Calculated properties

the aqueous oxidation of the Si-H bond of SiH(SiH3)2-H (a cluster model of silicon) by HO2⁻, 6 further explicit waters, etchant at 1 mol/L, multistep oxidation | r²SCAN-D4/SMD//B3LYP-D4 (remark: this method missed its lab check) | Gibbs energy barrier at 25 °C (largest rise from the reactants or any minimum reached first) 46.8 kJ/mol | log10 of the Eyring rate per bond in s⁻¹ (25 °C, 1 mol/L of etchant) 4.6
SiGe etching by aqueous HF2⁻ plus NH4⁺ (cluster Ge(OH)3-SiH3, Ge-Si bond broken), 3 extra explicit H2O, [preassociated etchant] = 1 M, associative alternative to the lowest-energy path found | r²SCAN-D4/SMD//B3LYP-D4 (remark: this method missed its lab check; ωB97M-V's barriers for Ge and SiGe are far above those from measured etch rates) | Gibbs energy barrier at 25 °C (largest rise from the reactants or any minimum reached first) 153.6 kJ/mol